{"formula": "tetragonal PrOBr", "sg": "P4/nmm", "case": "sulfur substituting for bromine", "xc": "r2SCAN+rVV10 with HSE06 band edges", "remark": "4f levels left out", "transition level above valence band (0/-1) [eV]": 1.86, "transition level below conduction band (0/-1) [eV]": 3.67}
{"formula": "Bi4Ta2O11", "sg": "P-1", "case": "Cl on O's site, site 2i at 0.09 0.61 0.12", "xc": "r2SCAN with HSE06 band edges", "zero phonon line (hole capture at charge -1) [eV]": 2.83, "relaxation energy (hole capture at charge -1) [eV]": 0.73, "mean phonon energy (hole capture at charge -1) [meV]": 43, "classical barrier to nonradiative capture (hole capture at charge -1) [eV]": 1.49, "emission peak if radiative (hole capture at charge -1) [eV]": 2.09, "emission width at 300 K (hole capture at charge -1) [eV]": 0.51}
{"formula": "orthorhombic SrAgAsO₄", "sg": "Cmcm", "case": "silicon substituting for arsenic", "xc": "r2SCAN with HSE06 band edges", "remark": "further charges may be stable", "transition level above valence band (0/-1) [eV]": 1.17, "transition level below conduction band (0/-1) [eV]": 1.95}
{"formula": "cubic CdZn₃Se₄", "sg": "P4̄3m", "case": "lithium substituting for zinc", "xc": "r2SCAN with HSE06 band edges", "remark": "further charges may be stable", "unpaired electrons (charge 0)": 1, "unpaired electrons (charge -1)": 0.00}
{"formula": "rhombohedral TbMo₆S₈", "sg": "R3̄", "xc": "DFT-r2SCAN", "formation energy [eV/atom]": -1.07}
{"formula": "zinc-blende SiGe", "case": "complex formed by phosphorus substituting for germanium and a vacant germanium site, atomically ordered alloy", "xc": "DFT-HSE06", "remark": "P_Ge–v_Ge(0) can rearrange into a lower defect; P_Ge–v_Ge can rearrange into a lower defect; v_Ge(0) can rearrange into a lower defect", "binding energy (positive if they attract) (between neutral defects) [eV]": 1.10}
{"formula": "monoclinic C₁₀H₁₀Na₂O₈S₂", "sg": "P2₁/c", "case": "vacant hydrogen site, site multiplicity 4, Wyckoff letter e, coordinates 0.32 0.24 0.87", "xc": "r2SCAN+rVV10 with HSE06 band edges", "unpaired electrons (charge 0)": 1, "unpaired electrons (charge -1)": 0.00}
{"formula": "monoclinic C₁₀H₁₄N₂O₈P₂Zn₂(101̄) surface", "sg": "P2₁/c", "case": "outermost layer a half layer of H, subsurface HO (out of HO₂), HP, CH, CO₂, H, ZnN, C, C, C, C, C, C, ZnN, H, CO₂, CH, H, HP, HO₂ and 2 H, from the bulk band edges", "xc": "DFT-HSE06", "ionization potential [eV]": 7.51}
{"formula": "hexagonal SrNi₂Rh₃(101̄1) surface", "sg": "P6/mmm", "case": "outermost layer SrRh₂, subsurface Ni and, on the other side, outermost layer Ni, subsurface Rh", "xc": "DFT-r2SCAN", "mean surface energy [J/m²]": 1.82, "mean tensile surface stress averaged over directions [N/m]": 1.4}
{"formula": "CaZn(CO3)2", "sg": "R-3", "case": "(01-12) surface, ending in half a plane of O over C, O, half a plane of O and CaZn", "xc": "DFT-r2SCAN", "outer atoms move out from slab middle (O) [Å]": -1.70}
{"formula": "rhombohedral CuGePSe(011̄2) surface", "sg": "R3m", "case": "outermost layer CuGe, subsurface PSe and, on the other side, outermost layer PSe, subsurface CuGe", "xc": "DFT-r2SCAN", "mean surface energy [J/m²]": 0.51, "mean tensile surface stress averaged over directions [N/m]": 1.4}
{"formula": "monoclinic SrAlF₅", "sg": "P2₁/c", "case": "samarium substituting for strontium, crystallographic site 4e at (0.18, 0.22, 0.36), synthesis conditions most favoring the defect", "xc": "r2SCAN with HSE06 band edges", "formation energy with Fermi level at valence band top (charge +1) [eV]": -6.21, "formation energy with Fermi level at valence band top (charge 0) [eV]": 2.42, "formation energy with Fermi level at valence band top (charge -1) [eV]": 12.46}